crystal	system	theory	F–Ge nearest-neighbour bond length for charge +1 [Å]	off-center distance of the F dopant, charge state +1 [Å]
rutile germanium dioxide	fluorine-on-oxygen substitution (F_O)	DD-RSH-CAM	2.01	0.01